Simulation summary

hydroxylated α-phase Al2O3(0001) at 5.1 terminal plus 5.1 bridging OH per nm², reaction O-H* + MgCp2 → O-Mg(C5H5)* + CpH (first ligand exchange), slab area 1.37 nm² per cell | rev-vdW-DF2//r²SCAN+rVV10 (remark: r2SCAN+rVV10 missed its lab check on barriers; other bonds change too) | activation barrier (from the adsorbed state) 0.59 eV | transition-state energy (relative to the separated reactants) -0.78 eV | reverse barrier (from the adsorbed products) 0.89 eV
added Sn atom in a-Zr2Al2O7, in charge state +2, mean value across supercells | DFT-r2SCAN (remark: a learned potential made the glass) | Bader charge of Sn (at the start of migration) 1.46 e | net spin moment (at the start of migration) 0.0 μB | distance from Sn to its nearest atom (at the start of migration) 2.09 Å | strain energy of the glass (at the start of migration) 4.18 eV
amorphous indium-zinc oxide (2:1 In:Zn), Zn atom (neighbours O at 1.96, 2.07, 2.14 and 2.16 Å; H at 1.82 Å; nearest metal Zn at 2.96 Å; 1.82 Å from the defect) at two interstitial H from a split H2 (charge 0; as one H on metal and a hydroxyl; the metals nearest to either H are Zn at 1.8 Å, In at 2.0 Å, Zn at 2.5 Å, In at 2.6 Å and In at 2.6 Å) | LAK ΔSCF on r²SCAN geometries (remark: not checked against measurements; a learned potential made the glass) | core-level Zn 2p binding-energy shift (relative to its element's mean in the defect-free film) 0.14 eV
Al2O3 on (0001)-oriented Al0.25Ga0.75N, Al atom (bonded to 5 O at 1.81 to 1.98 Å and 1 F at 2.10 Å; bonded to the added F; 1.8 Å into the amorphous Al2O3 from the interface at the Ga face (0001) of Al0.25Ga0.75N) at an O vacancy with added F (charge +1; 0.8 Å into the amorphous Al2O3 from the interface at the Ga face (0001) of Al0.25Ga0.75N) in a stack | r²SCAN ΔSCF on HSE06 geometries (remark: atoms' shifts narrowly missed their lab check; one small model of the interface; the glass has partly ordered; the frozen core made Al's shifts 12% off in test molecules; includes this model's interface dipole) | core-level Al 2p binding-energy shift (relative to the mean line inside the Al0.25Ga0.75N without the defect) 1.71 eV
reaction Ti(cyclo[CCHCHCHCH])(CH3)2(Cp)* → Ti(CH3)2(Cp)* + cyclo[CCHCHCHCH]* on Si-terminated TiSi(210) (axes b < c < a) | harmonic transition-state theory on optB88-vdW//rev-vdW-DF2 (remark: the same calculation in rev-vdW-DF2 missed its lab check on barriers; an adsorbate's ring lies on the surface, and has nearly left its metal) | log10 of the forward rate constant in s⁻¹ (200 °C) 2.0 | log10 of the forward rate constant in s⁻¹ (300 °C) 3.8 | log10 of the forward rate constant in s⁻¹ (400 °C) 5.0
cleavage of the Ga–O bond by H2SO4 in water for the Ga(OH)2(H2O)-OGa(OH)2(H2O) cluster model of Ga2O3, pathway with the new ligand coordinating to the metal first, 3 additional explicit waters, preformed etchant complex at 1 mol/L | r²SCAN-D4/SMD//B3LYP-D4 (remark: this method missed its lab check; the change with temperature is unreliable; the metal has fewer neighbors than in many solids, so may react far more easily than its film; the metal may hold too few waters; ωB97M-V's barriers on metals are below measured ones; forms with a further bridge, which can be much lower, were left out) | log10 of the Eyring rate per bond in s⁻¹ (80 °C, 1 mol/L of preassociated etchant) 5.1 | log10 of the Eyring rate per bond in s⁻¹ (160 °C, 1 mol/L of preassociated etchant) 6.5
wurtzite Al0.67Sc0.33N(0001) film sandwiched between Ti-terminated TiN(111) electrodes under short-circuit conditions, 8 cation planes thick, ordered alloy with zigzag chains of the rarer cation, rock-salt TiN strained to fit the film, abrupt single-domain model, polarized from bottom to top, with one added H atom in the layer of cation plane 6 from the bottom, one per 55 Å², neutral cell | PBEsol on r²SCAN+rVV10 geometries (remark: not checked against measurements; the electrode is strained by up to 5.6%) | formation energy of the added H (relative to H2 at 0 K, uncorrected) 0.98 eV
the reaction Ta(N(CH3)2)5(g) + 31/9 [Al(CH3)2Cl]2(g) + 2 H2(g) → Al3Ta(s) + 4/9 Al(CH3)3(g) + 31/9 Al(CH3)Cl2(g) + 5 CH3NCH2(g) + 9 CH4(g) | optB88-vdW//rev-vdW-DF2 (remark: this method missed its lab check, putting depositions too far uphill) | electronic reaction energy 5.68 eV | reaction free energy with each gas at 1 bar (200 °C) -2.45 eV | reaction free energy with each gas at 1 bar (300 °C) -4.05 eV | reaction free energy with each gas at 1 bar (400 °C) -5.63 eV
amorphous indium-gallium oxide (1:1 In:Ga), Ga atom (neighbours O at 1.92, 1.94 and 2.05 Å; H at 1.70 Å; nearest metal Ga at 2.54 Å; 1.7 Å from the defect) at an O vacancy holding one H (charge -1; as H on metal; the missing O was bonded to 2 In and 2 Ga; nearest metals Ga at 1.9 Å, In at 2.1 Å, In at 2.2 Å, Ga at 2.3 Å and Ga at 3.6 Å) | DFT-r2SCAN (remark: such values missed their lab check; a learned potential made the glass; metals trap two of the electrons, and in HSE06 such forms are almost never as stable as charge +1) | quadrupole coupling C_Q of ⁷¹Ga 18.3 MHz | field-gradient asymmetry η 0.77
amorphous gallium-zinc oxide (5:1 Ga:Zn), Ga atom (bonded to 4 O; 3.89 Å from the defect) at interstitial H (charge -1; as H on metal; nearest metals Ga at 1.5 Å, Zn at 2.1 Å, Ga at 2.5 Å, Ga at 2.8 Å and Ga at 2.9 Å) | DFT-r2SCAN (remark: such values missed their lab check; a learned potential made the glass; usually not the lowest form at this charge; the sign means little, as η is near 1) | quadrupole coupling C_Q of ⁷¹Ga 20.9 MHz | field-gradient asymmetry η 0.91
bare bixbyite In2O3(111), recoil ejection of O from the surface, O knocked outward at 0° to the surface normal, starting 1.36 Å below the highest atom, 4 O-In bonds to the substrate, 1.78 nm² supercell at 0 K | RPBE on r²SCAN geometries (remark: not checked against measurements) | frozen-atom removal energy (to take neutral O far away with every atom frozen) 5.70 eV
t-ZrO2 (101) slab in vacuum (P42/nmc, 6 cation layers), indexed with a = 3.6 Å, b = 3.6 Å, c = 5.2 Å, no adsorbates, Be-doped in the first cation layer, 1 Be on Zr sites and 1 O vacancy per 45 Å² cell | r²SCAN+rVV10 (remark: not checked against measurements) | mean effective coordination number of Be 3.0 | mean bond length of Be 1.564 Å | mean Bader charge of Be 1.73 e | shortest distance from Be to O vacancy 3.35 Å | mean change in the bond vectors far from the dopants 0.03 Å